Simulation summary

Y3Ni4Ga4 in Immm by DFT (r2SCAN) → ΔHf -0.60 eV atom⁻¹